{"formula": "surface-bound CH2CH(CH2)N on aluminum-terminated NiAl(100)", "xc": "rev-vdW-DF2", "net Bader charge of the adsorbate [e]": -2.76, "ΔΦ_ads at an area of 1.0 nm² per adsorbate [eV]": 0.01, "highest harmonic wavenumber of the adsorbate [1/cm]": 2968}
{"formula": "HCOO(ads) on PF3-precovered Mo(110) with a PF3 areal density of 3.6 × 10^14 cm⁻²", "case": "simulation cell of 1.12 nm² in the surface plane", "xc": "rev-vdW-DF2", "net Bader charge of the adsorbate [e]": -1.19, "work function shift upon adsorption [eV]": 0.12, "highest harmonic wavenumber of the adsorbate [1/cm]": 3030}
{"formula": "CHCHCCH/Rh(100)", "xc": "rev-vdW-DF2", "net Bader charge of the adsorbate [e]": -0.53, "ΔΦ_ads at an area of 1.16 nm² per adsorbate [eV]": -0.44, "highest harmonic wavenumber of the adsorbate [1/cm]": 2979}
{"formula": "Ru(EtCp)2 adsorbed on a free monolayer of WS2", "case": "intact molecule, surface coverage 0.72 nm^-2", "xc": "r²SCAN+rVV10", "net Bader charge of the adsorbate [e]": -0.01, "vacuum level shift ΔE_vac due to adsorption [eV]": -0.14}